First-principles data

According to HSE, a vanadium atom occupying a Ti lattice site in hexagonal Ti$_{3}$Cr$_{2}$Si$_{3}$ (P6$_{3}$/mcm, #193) (1 in 12) has a density of states within about 0.4 eV of the Fermi energy of 0.452 states/eV per atom.

At the GGA-PBEsol level, a F atom occupying a N lattice site in cubic chromium nitride (1 in 16) (remark: not the ground state; doubtful) shows a total magnetization of the cell of 29 μB and a largest single-site spin moment (m$_{max}$) of 2.090 μB.

At the HSE level, a (10-10) film of Cs2LaAgI6 (about 7 Å thick, with Cl for the outermost I) shows a CBM depth below vacuum of 1.91 eV.

According to rSCAN, tetragonal CaFeO$_{2}$ (P4/mmm, #123) (remark: doubtful: the run may have ended in a false, metastable or unconverged electronic or spin state) has a calculated electronic band gap of 0.00 eV.

At the r2SCAN+SOC level, Ti6MoCu (I4/mmm) (remark: doubtful: it includes the strain energy of another functional's geometry) shows a heat of formation of -0.04 eV/atom.

According to PET-OMat-S (machine-learned potential), the (110) surface plane of orthorhombic Mn$_{2}$PtPd (Pmmm, #47) (4.4 Å film) (remark: not the ground state) has a surface formation energy of 1.26 J m⁻².

According to optB86b-vdW, a Pb atom occupying a Se lattice site (site 2 of 3) in monoclinic hafnium triselenide (P2$_{1}$/m, #11) (1 in 24) (remark: doubtful: it includes the strain energy of another functional's geometry) has an energy of substitution of -0.01 eV.

At the r²SCAN level, Pt5NiCu6 (Immm) (remark: doubtful: it includes the strain energy of another functional's geometry) shows a heat of formation of -0.12 eV/atom.

At the r2SCAN+SOC level, a neutral S vacancy (site 4 of 4) in hexagonal ZrWMo$_{2}$S$_{8}$ (P$\bar{6}$m2, #187) (36-atom cell) shows a density of states within about 0.4 eV of the Fermi energy of 0.189 states/eV per atom.

At the BEEF-vdW level, the (110) surface plane of cubic TiMnRhCo (F$\bar{4}$3m, #216) (8.4 Å film) (remark: doubtful) shows a density of states within about 0.2 eV of the Fermi energy of 0.660 states/eV per atom, a spin polarization near E$_{F}$ of -16.93 % and a largest single-site spin moment (m$_{max}$) of 3.688 μB.

At the r²SCAN level, an As atom occupying a Si lattice site in hexagonal SrCu$_{3}$Si$_{2}$ (P6$_{3}$/mmc, #194) (1 in 12) shows a density of states within about 0.4 eV of the Fermi energy of 0.362 states/eV per atom.

According to MVS, Ir substituting for Ru in Ru2AlSi (P4/mmm) (1 in 16) has a density of states within about 0.4 eV of the Fermi energy of 0.350 states/eV per atom.